single-layer SnS with the SnS structure, at +2% strain along the armchair axis with the other axis held, in a form with the cell's two metals shifted opposite ways, on the polar form's lattice by r2SCAN (remark: not checked against measurements) -> total energy with respect to the polar structure 111.02 meV per 4-atom cell
an SnS-type monolayer of SnSe, at -2% strain along the zigzag axis with the other axis held, in a form with the cell's two metals shifted opposite ways, on the polar form's lattice by r2SCAN (remark: not checked against measurements) -> total energy with respect to the polar structure 87.08 meV per 4-atom cell
single GeSe sheet adopting the SnS crystal structure, at +4% strain along the armchair axis with the other axis held, in a form with the cell's two metals shifted opposite ways, on the polar form's lattice by r2SCAN (remark: not checked against measurements) -> total energy with respect to the polar structure 232.73 meV per 4-atom cell
single GeS sheet adopting the SnS crystal structure, unpolarized state clamped to the polar lattice, -1% equibiaxial strain by PBEsol (remark: not checked against measurements) -> total energy with respect to the polar structure 79.07 meV per 4-atom cell
single SnTe sheet adopting the SnS crystal structure, at +2% strain along the armchair axis with the other axis held, in a form with no polar shift, on the polar form's lattice by PBEsol (remark: not checked against measurements) -> total energy with respect to the polar structure 0.88 meV per 4-atom cell